Simulation summary

GGA-PBEsol run on tetragonal TaSi₄Ge₅ (No. 119) finished: crystal density = 4.966 g cm⁻³, mean NN distance = 2.413 Å, unit-cell parameter a = 3.906 Å, length of lattice vector c = 28.77 Å, avg. NN distance at the Ta site (4 neighbors) = 2.536 Å